DFT results

Calculations on a substitutional sodium impurity at the magnesium site (NaMg) in C2K2MgO6 (R-3m, #166) (1 in 4) with r²SCAN (remark: doubtful: the moment doesn't fit the electron count, so bands are partly filled on this k-mesh) yield a cell spin magnetic moment of 0.776 Bohr magnetons and a highest spin moment of any atom of 0.029 Bohr magnetons. Calculations on a substitutional silicon impurity at the arsenic site (SiAs) in AsO6Sr2Y (R-3, #148) (1 in 4) with r²SCAN yield a cell spin magnetic moment of 1 Bohr magnetons and a highest spin moment of any atom of 0.118 Bohr magnetons. With r²SCAN+rVV10, we obtain for a substitutional phosphorus impurity at the sulfur site (PS) (next to 2 Cr and 1 Sb) in CrSbS3 (chromium antimony trisulfide) (Pnma, #62) (1 in 24) a cell spin magnetic moment of 23 Bohr magnetons and a highest spin moment of any atom of 2.889 Bohr magnetons. With r²SCAN, we obtain for a neutral vacancy on the indium sublattice (VIn) (site 5 of 5) in GaIn5P4Sb2 (P3m1, #156) (36-atom cell) (remark: doubtful) a cell spin magnetic moment of 0.333 Bohr magnetons and a highest spin moment of any atom of 0.119 Bohr magnetons. Calculations on a substitutional mercury impurity at the aluminum site (HgAl) (site 2 of 3) in Al3In2N6Sc (Cm, #8) (1 in 9) with PBEsol (remark: doubtful: the moment doesn't fit the electron count, so bands are partly filled on this k-mesh) yield a cell spin magnetic moment of 0.889 Bohr magnetons and a highest spin moment of any atom of 0.170 Bohr magnetons. Calculations on a neutral aluminum-on-manganese antisite (AlMn) in AlCr3Mn2S8 (R-3m, #166) (28-atom cell) with vdW-DF-cx yield a cell spin magnetic moment of 3.926 Bohr magnetons and a highest spin moment of any atom of 4.186 Bohr magnetons. With r²SCAN+D3(BJ)-ATM, we obtain for neutral fluorine at an interstitial site (F_{i}) in O6PtSrW (P312, #149) (27-atom cell) a cell spin magnetic moment of 1 Bohr magnetons and a highest spin moment of any atom of 0.397 Bohr magnetons. Calculations on a substitutional carbon impurity at the nitrogen site (CN) in NO2SrTa (I4cm, #108) (1 in 8) with LDA yield a cell spin magnetic moment of 1 Bohr magnetons and a highest spin moment of any atom of 0.495 Bohr magnetons. Calculations on a substitutional tungsten impurity at the cadmium site (WCd) in zinc blende cadmium monosulfide (1 in 16) with LDA (remark: doubtful: the moment doesn't fit the electron count, so bands are partly filled on this k-mesh) yield a cell spin magnetic moment of 0.963 Bohr magnetons and a highest spin moment of any atom of 0.371 Bohr magnetons. With r²SCAN, we obtain for a substitutional carbon impurity at the oxygen site (CO) (site 2 of 8) in β-bismuth orthotantalate (3.12% C) a cell spin magnetic moment of 2 Bohr magnetons. With r²SCAN, we obtain for a substitutional tin impurity at the indium site (SnIn) in InLiO6Si2 clinopyroxene (1 in 4) a cell spin magnetic moment of 1 Bohr magnetons and a highest spin moment of any atom of 0.229 Bohr magnetons. Calculations on neutral hydrogen at an interstitial site (H_{i}) in CdCl2FK (P2_1/m, #11) (30-atom cell) with PBEsol+D3(BJ) yield a cell spin magnetic moment of 1 Bohr magnetons and a highest spin moment of any atom of 0.521 Bohr magnetons. With PBEsol, we obtain for a substitutional selenium impurity at the oxygen site (SeO) (3-fold site) in K2Li2O4Rh (C2/m, #12) (1 in 16) a cell spin magnetic moment of 4 Bohr magnetons and a highest spin moment of any atom of 0.569 Bohr magnetons. With LDA, we obtain for a neutral sulfur-on-gallium antisite (SGa) (next to 1 Ga, 2 S and 1 Se) in a sheet of ordered GaSe0.5S0.5 (32-atom cell) a cell spin magnetic moment of 1 Bohr magnetons and a highest spin moment of any atom of 0.246 Bohr magnetons. Calculations on a neutral vacancy on the phosphorus sublattice (VP) (next to 2 Al and 2 In) in Al3GaIn2P6 (C2, #5) (36-atom cell) with r²SCAN+D3(BJ)-ATM (remark: doubtful: the moment doesn't fit the electron count, so bands are partly filled on this k-mesh) yield a cell spin magnetic moment of 0.833 Bohr magnetons and a highest spin moment of any atom of 0.094 Bohr magnetons. With PBEsol, we obtain for Mg7N12P4Re (P1, #1) (far pair) a cell spin magnetic moment of 6 Bohr magnetons, a highest spin moment of any atom of 1.416 Bohr magnetons and a pairwise interaction energy ΔE_int (positive = repulsive) of -0.018 eV. Calculations on a neutral vacancy on the barium sublattice (VBa) (9-fold site) in Ba3Cu2Mg2Sb4 (P-3m1, #164) (44-atom cell) with SCAN+rVV10 (remark: doubtful: the moment doesn't fit the electron count, so bands are partly filled on this k-mesh) yield a cell spin magnetic moment of 0.665 Bohr magnetons and a highest spin moment of any atom of 0.035 Bohr magnetons. Calculations on a substitutional cobalt impurity at the calcium site (CoCa) in powellite (calcium molybdenum oxide) (25% Co) with r²SCAN yield a cell spin magnetic moment of 3 Bohr magnetons and a highest spin moment of any atom of 2.641 Bohr magnetons. Calculations on a substitutional tantalum impurity at the tungsten site (TaW) in Ba2MnWO6 (barium manganese tungstate) (I4/mmm, #139) (1 in 4) with mBEEF (remark: not the ground state) yield a cell spin magnetic moment of 19 Bohr magnetons and a highest spin moment of any atom of 4.378 Bohr magnetons. With r²SCAN, we obtain for a substitutional cerium impurity at the lanthanum site (CeLa) in monoclinic lanthanum orthotantalate (P2_1/c, #14) (1 in 4) a cell spin magnetic moment of 1 Bohr magnetons and a highest spin moment of any atom of 0.927 Bohr magnetons. With mBJ, we obtain for Ge substituting for Sb in ScSbO4 (I41md) (1 in 4) a cell spin magnetic moment of 1 Bohr magnetons and a highest spin moment of any atom of 0.415 Bohr magnetons. With HISS, we obtain for a substitutional tin impurity at the gallium site (SnGa) in GaGeMn (P4/nmm, #129) (1 in 8) (remark: doubtful) a cell spin magnetic moment of 32.96 Bohr magnetons. With r²SCAN+rVV10, we obtain for a substitutional arsenic impurity at the selenium site (AsSe) (site 1 of 3) in Rb2SSb2Se3 (P1, #1) (1 in 12) a cell spin magnetic moment of 1 Bohr magnetons and a highest spin moment of any atom of 0.302 Bohr magnetons. With PBEsol, we obtain for a substitutional phosphorus impurity at the oxygen site (PO) in F5H2K2MnO (P2_1/m, #11) (1 in 4) (remark: not the ground state; doubtful: the moment doesn't fit the electron count, so bands are partly filled on this k-mesh) a cell spin magnetic moment of 16.44 Bohr magnetons and a highest spin moment of any atom of 3.324 Bohr magnetons.